crystal, system, functional, remark, min. O-Mg bond distance [Å], distance from O to its farthest bonded Mg neighbor [Å]
bare MgO(100) surface, "surface O atom (bonded to 5 Mg; 2.1 Å below the adsorbate-free surface's top heavy atom) beside reacted F2 (split into 2 × F (on Mg)), adsorbed at a surface density of 0.71 × 10¹⁴ per cm²", r²SCAN+rVV10, other products may be lower, 2.05, 2.09